compound	symmetry	system	method	E_strain [meV per atom]	average in-plane stress (σ_xx + σ_yy)/2 (tensile > 0) [GPa]
GaBAs2	R3m	-2.25% biaxial strain in the (0001) plane	PBE+D4	12.40	-4.918
hexagonal diamond Si	P63/mmc	+3% biaxial strain in the (0001) plane, other dimensions held	SCAN	27.37	6.953